First-principles data

* IrLaSiN (#129): HSE06 softest optical mode frequency at q = 0 (negative if unstable) 96.38 1/cm
* ordered W0.75Mo0.25S0.75Se1.25 (#156), external pressure of 1.5 GPa: PET-MAD-S 1.6+D3(BJ) (machine-learned potential) softest optical mode frequency at q = 0 (negative if unstable) 11.76 1/cm
* CuV3 (#65): PET-OMat-S (machine-learned potential) softest optical mode frequency at q = 0 (negative if unstable) 88.90 1/cm
* PdPtTa2 (#65): HSE06 softest optical mode frequency at q = 0 (negative if unstable) 56.37 1/cm